Calculated properties

With r²SCAN+U, we obtain for Sr3MnTa2O9 in P-3m1 an electron density of states mass of 0.93 m_e, an effective density of conduction states at 300 K of 2.2e+19 per cm³, a distance to the next conduction band of its spin of 0.11 eV, a hole mass of 2.6 m_e, a hole density of states mass of 7.3 m_e and an effective density of valence states at 300 K of 5e+20 per cm³.

With r²SCAN+rVV10, we obtain for Rb2ZrCl4F2 in C2/m, monoclinic an electron density of states mass of 5.6 m_e, an effective density of conduction states at 300 K of 3.3e+20 per cm³, a distance to the next conduction band of 0.85 eV, a hole mass of 3.1 m_e, a hole density of states mass of 3.6 m_e and an effective density of valence states at 300 K of 1.7e+20 per cm³.